Calculated properties

| crystal | space group | case | method | remark | result |
|---|---|---|---|---|---|
| a-In–Ga–Zn–O with cation ratio In:Ga:Zn = 1:1:4 | - | O atom (bonded to 1 In and 3 Zn; 3.12 Å from the defect) at an O vacancy with one H 3.4 Å away (charge -1; as H on metal; the missing O was bonded to 1 Ga and 2 Zn; the metals nearest to the vacant site are Zn at 1.6 Å, Zn at 1.7 Å, Zn at 2.1 Å, Zn at 2.2 Å and Zn at 3.3 Å) | LAK on r²SCAN geometries | such values missed their lab check; a learned potential made the glass; it may ionize in a larger cell; metals trap two of the electrons, and in HSE06 such forms are almost never as stable as charge +1; includes a lasting rearrangement of the glass | ¹⁷O C_Q -2.49 MHz |
| m-hafnium dioxide | - | complex formed by a native O interstitial and W replacing Hf, charge +1, spin 1/2, about C1 symmetry, nucleus: O with 3 Hf at 2.05 to 2.11 Å, 4.35 Å from the atom with the most spin | PBEsol on HSE06 geometries | this charge is never the stable one; the sign means little, as η is near 1 | ¹⁷O CQ 0.50 MHz |
| amorphous indium-zinc oxide (1:5 In:Zn) | - | Zn atom (bonded to 3 O; to 4 O without the defect; 1.82 Å from the defect) at an O vacancy holding one H (charge -1; as H on metal; the missing O was bonded to 2 In and 1 Zn; nearest metals In at 1.7 Å, Zn at 1.8 Å, In at 2.6 Å, Zn at 2.8 Å and In at 3.0 Å) | HSE06 on r²SCAN geometries | such values missed their lab check; a learned potential made the glass; it may ionize in a larger cell; metals trap two of the electrons, and in HSE06 such forms are almost never as stable as charge +1 | ⁶⁷Zn quadrupolar coupling constant C_Q -13.1 MHz |
| gaseous GaCpCl2 | - | name: dichloro(cyclopentadienyl)gallium | binary-encounter-Bethe (BEB) theory on G0W0 levels//ωB97X-D3(BJ) | not checked against measurements | k_ion (Maxwellian electrons, kBT = 2 eV) 5.7e-16 m³/s; k_ion (Maxwellian electrons, kBT = 3 eV) 4.6e-15 m³/s; k_ion (Maxwellian electrons, kBT = 5 eV) 3e-14 m³/s; k_ion (Maxwellian electrons, kBT = 10 eV) 1.5e-13 m³/s |
| wurtzite zinc(II) oxide | P6_3mc, hexagonal | complex formed by Na replacing Zn and Cu replacing Zn, charge -1, spin 1/2, about Cs symmetry, nucleus: Cu with 4 O at 1.86 to 2.00 Å, part of the defect and with the most spin | HSE06 | transition-metal guests' couplings missed their lab check; much of the isotropic part may be the PAW potential's error; the orbital term is left out, and may be large | smallest-magnitude principal value of the ⁶³Cu hyperfine tensor -203 MHz; intermediate-magnitude principal value of the ⁶³Cu hyperfine tensor 308 MHz; ⁶³Cu principal hyperfine coupling constant (largest in magnitude) -688 MHz; core-polarization contribution to the isotropic hyperfine coupling constant of ⁶³Cu -238 MHz |
| amorphous Si4O5N2 | - | reaction Si-N + HCl → Si-Cl + H-N of one molecule with one Si-N bond, at one 1.75 Å bond picked for a low transition state, with the attacked Si bonded to 2 O and 2 N, and the leaving N to 3 Si at angles of 115° and 129° to the bond, in the product | r²SCAN+rVV10 | a learned potential made the glass; the attacked bond doesn't fully break | Si(attacked)–N(leaving) distance 1.95 Å; distance between the attacked Si and the Cl of the molecule 2.23 Å; distance between the attacking molecule's chlorine and the transferring hydrogen 2.15 Å; interatomic distance between the departing N and the migrating H 1.04 Å |
| amorphous indium-gallium oxide (1:2 In:Ga) | - | Ga atom (bonded to 4 O; 3.67 Å from the defect) at interstitial H (charge -1; as H on metal; nearest metals Ga at 1.6 Å, In at 2.5 Å, Ga at 2.7 Å, Ga at 2.8 Å and In at 3.5 Å) | r2SCAN | not checked against measurements; a learned potential made the glass; usually not the lowest form at this charge; includes a lasting rearrangement of the glass; without the cell's charged background, about 0.2 eV higher per unit of positive charge; with the core hole its sign may differ | initial-state contribution to the Ga 1s binding energy shift from the average over Ga atoms in the defect-free film -0.05 eV; Ga 1s BE shift (initial state only, same atom, defective minus pristine) -0.04 eV |
| a shorted capacitor of wurtzite Al0.67Sc0.33N (0001) between Ti-ended TiN(111) electrodes | - | 8 cation planes thick, ordered alloy with zigzag chains of the rarer cation, rock-salt TiN strained to fit the film, single domain, with Si in place of all the outermost cations at its top interface, at the bottom electrode | RPBE on r²SCAN+rVV10 geometries | the same calculation in r2SCAN+rVV10 missed its lab check; the electrode is strained by up to 5.6%; an interface reacted; carriers spilled into the film in r2SCAN+rVV10, so barriers and fields reflect a pinned band edge, not the interface; includes any change in the interface's bonding | change in electron Schottky barrier height on polarization reversal (P away from minus toward the electrode) -1.17 eV |
| complex of one sulfur vacancy and 2 hydrogen atoms near the interface of amorphous HfO2 on single-layer MoS2 | - | 1.5 Å inside the MoS2 monolayer, measured from interface 1 | HSE06+D3(BJ) | one site in one model; not checked against measurements | total detachment energy of 2 H to free atoms at unchanged charge state -2 4.78 eV |
| α-Al2O3 | R-3c | Pt on Al's site, charge -1, spin 1, about C3 symmetry, nucleus: Al with 6 O at 1.81 to 1.99 Å, 3.59 Å from the atom with the most spin, mean of 3 alike | r²SCAN on HSE06 geometries | the isotropic part lacks core polarization | ²⁷Al isotropic hyperfine coupling constant 1.57 MHz; b(²⁷Al) = (A∥ − A_iso)/2 0.48 MHz |
| SiH3SiHSiH3 on Si-terminated TaSi2(10-12) with a preadsorbed CH3 density of 7.9 × 10¹⁴ cm⁻² | - | simulation cell of 1.53 nm² in the surface plane | rev-vdW-DF2 | the surface itself rearranges; the layer rearranges into a higher form than its reference, and a lower one may exist; an adsorbed state may be short-lived; the layer has a lower arrangement that the search missed | q_Bader(ads) -0.60 e; ΔΦ (after minus before adsorption) 0.05 eV; highest unscaled harmonic adsorbate frequency ω_max 2178 cm⁻¹ |
| wolfram | Pm-3n, cubic | Pd diffusion via vacancies, substituting for W, as a complex with a vacant W site | PBEsol on r²SCAN geometries | not checked against measurements | activation energy for migration in three dimensions 3.21 eV; highest transition-state energy among the impurity hops, referenced to the ground-state impurity–vacancy complex 2.46 eV; vacancy–solute binding energy, positive for attraction 0.28 eV |
| α-quartz SiO2 | P3221 | Au on Si's site, in its lowest form at each charge | HSE06 | not checked against measurements | ΔV_rel (q = +1, EF = EV) 16.5 Å^3; V_rel (q = +1, EF = CBM) 33.3 Å^3 |
| A-type lanthanum(III) oxide | - | Ge replacing La, spin state with total moment 1 μB for defect charge -2 and 0 μB for defect charge -3 | r2SCAN | one charge is never the lowest (negative U); it has rearranged away from the named sites; the host also self-traps holes; such energies were too low in their lab check | vertical emission energy for radiative capture of a hole by the defect in charge state -3 2.62 eV |
| vacancy-compensated Ho-doped Pca2₁ HfO2, Ho on 18.8% of cation sites and vacancies on 4.69% of O sites | - | zero stress, single Hf26Ho6O61 SQS, single domain, axis 1 ∥ long axis, axis 3 ∥ P (fluorite reference) | HSE06 | not checked against measurements; the polar phase is strongly distorted | d33 -0.4 pm/V; d31 0.9 pm/V; d32 -0.5 pm/V; d15 4.0 pm/V; d24 8.1 pm/V; effective piezoelectric coefficient d33,f of a clamped film along c -0.25 pm/V |
| initially bare TiN(100), then modified (added Cl: 11.2 per nm²) | - | recoil ejection of TiCl from the surface, kick along the outward normal to the group TiCl as a whole, which has 1 Ti-N and 4 Ti-Cl bonds to the surface and whose Ti lies 2.28 Å below the highest atom, 0.71 nm² cell at 0 K | r2SCAN | not checked against measurements | energy to remove a neutral TiCl fragment to infinity without any relaxation 8.30 eV |
| the gas-phase reaction Ti(hmds)(OMe)3 → Ti(OMe)3 + hmds | - | hmds: bis(trimethylsilyl)amido | a collision-limit estimate on CCSD(T)//PBE0-D3(BJ) | not checked against measurements | log10 of the upper limit to the high-pressure-limit rate constant (s⁻¹) at 200 °C -21.2; log10 of the upper limit to the high-pressure-limit rate constant (s⁻¹) at 300 °C -13.6; log10 of the upper limit to the high-pressure-limit rate constant (s⁻¹) at 400 °C -8.3 |
| wurtzite aluminium nitride | - | Ca replacing Al, charge +1, spin 1, about Cs symmetry, nucleus: Al with 4 N at 1.85 to 1.94 Å, 1.94 Å from the atom with the most spin, mean of 2 alike | HSE06 | the isotropic part lacks core polarization | ²⁷Al isotropic hyperfine coupling constant -11.2 MHz; b(²⁷Al) = (A∥ − A_iso)/2 0.48 MHz |
| nickel monoaluminide | Pm-3m, cubic | Ta randomly substituted for Al, defect concentration 24% on the Al sublattice, 11.8 per 100 sites overall, FM starting configuration, frozen lattice, orientationally averaged | PBEsol + Kubo-Greenwood | - | residual electrical resistivity of the up-spin subband alone (initial moments taken as spin up) 220 uOhm cm; spin-resolved residual resistivity for spin opposite to the starting magnetization 220 uOhm cm |
| beta-trisilicon tetranitride | - | complex formed by a Si-on-N antisite and Mg replacing Si, charge -2, spin 1/2, on the N site with 3 Si at a mean 1.74 Å, about Cs symmetry, nucleus: Si with 3 N at 1.76 to 1.78 Å and 1 Si at 2.21 Å, 2.21 Å from the atom with the most spin, mean of 2 alike | PBEsol on HSE06 geometries | the isotropic part lacks core polarization | ²⁹Si a_iso 19.9 MHz; b(²⁹Si) (A∥ = a + 2b) -2.40 MHz |
| H adatom on Ir(111) precovered with 6.2 CN per nm² | - | simulation cell of 1.61 nm² in the surface plane | optB88-vdW//rev-vdW-DF2 | the same calculation in rev-vdW-DF2 missed its lab check on clean surfaces; the search may have missed a lower arrangement of the layer | energy of formation from H2(g) -0.28 eV |
| COOH adsorbed on PF3-precovered Ru(0001) with 2.9 PF3 per nm² | - | simulation cell of 1.02 nm² in the surface plane | optB88-vdW//rev-vdW-DF2 | the same calculation in rev-vdW-DF2 missed its lab check on clean surfaces | formation energy w.r.t. H2O(g) + CH4(g) + H2(g) 0.89 eV; E_ads − E_ads(clean surface), positive if weaker -0.06 eV |
| cubic yttrium(III) oxide | - | Ge replacing Y, 6-fold O-coordinated Y site, mean distance 2.28 Å, total magnetic moment 1 μB for q = -2 and 0 μB for q = -3 | r2SCAN | such values missed their lab check | reorganisation energy λ for q = -2, starting at the q = -3 equilibrium geometry 0.87 eV; Huang–Rhys S of the final charge state -2 after a vertical transition at the geometry of charge state -3 21; 1D effective phonon energy ħΩ, charge -2, -2/-3 CCD 33 meV; reorganisation energy λ for q = -3, starting at the q = -2 equilibrium geometry 0.83 eV; Huang–Rhys S of the final charge state -3 after a vertical transition at the geometry of charge state -2 21; 1D effective phonon energy ħΩ, charge -3, -2/-3 CCD 32 meV |
| triniobium aluminide | Pm-3n, cubic | unsupported Ø 0.46 nm nanowire with [110] axial orientation, made, 7 atoms per unit cell, composition Al2Nb5 | PBEsol on rescaled r²SCAN geometries | this method missed its lab check on elements' work functions | work function Φ 3.90 eV |